Task: estimate the r2SCAN+rVV10 result for the (100) surface of orthorhombic Bi2Se3 [Pnma] (ending in Se over Bi).
Answer: directionally averaged tensile surface stress 0.3 N/m

Q: What does DFT-r2SCAN give for the (01-1) facet of Ba(PF6)F [P-1, triclinic] (F termination above F, F and P)?
A: The directionally averaged tensile surface stress is 0.4 N/m.

Q: What does DFT-r2SCAN give for the (110) surface of Ti2C [Fd-3m] (ending in half a plane of Ti2C over Ti2C and Ti2C)?
A: The directionally averaged tensile surface stress is 1.2 N/m.

Task: estimate the DFT-r2SCAN result for the (100) facet of Ba2Fe2N3 [Cmce, orthorhombic] (a half-occupied layer of Ba termination above Fe2N3).
Answer: directionally averaged tensile surface stress 0.1 N/m